| crystal | system | functional | remark | ⁶⁷Zn isotropic hyperfine parameter A_iso [MHz] | smallest-magnitude principal component of the zinc-67 hyperfine interaction [MHz] | intermediate-magnitude principal value of the ⁶⁷Zn hyperfine tensor [MHz] | largest-magnitude ⁶⁷Zn A-tensor principal component [MHz] |
|---|---|---|---|---|---|---|---|
| low-density amorphous structure of InGaZnO4 at 5.24 grams per cubic centimetre | Zn atom (neighbours O at 1.96, 2.05, 2.06 and 2.07 Å; nearest metal In at 3.10 Å; 2.22 Å from the defect) at an O vacancy with one H 2.5 Å away (charge 0; as H on metal; the missing O was bonded to 1 In, 1 Ga and 1 Zn; the metals nearest to the vacant site are In at 2.0 Å, Zn at 2.2 Å, In at 2.6 Å, Ga at 3.1 Å and Zn at 3.1 Å) | HSE06 on r2SCAN geometries | not checked against measurements; a learned potential made the glass; the isotropic part lacks core polarization; this form is never the stable one in HSE06 | 28.6 | 23.8 | 24.3 | 37.9 |
| amorphous In-Zn oxide (In:Zn = 1:5) | Zn atom (neighbours O at 1.88, 1.93 and 2.02 Å; nearest metal In at 2.79 Å; 2.87 Å from the defect) at an O vacancy holding one H (charge 0; as H on metal; the missing O was bonded to 2 In and 1 Zn; nearest metals Zn at 2.0 Å, In at 2.1 Å, In at 2.6 Å, Zn at 2.8 Å and Zn at 3.0 Å) | HSE06 on r2SCAN geometries | not checked against measurements; a learned potential made the glass; it may ionize in a larger cell; the isotropic part lacks core polarization; this form is never the stable one in HSE06 | 205 | 193 | 197 | 227 |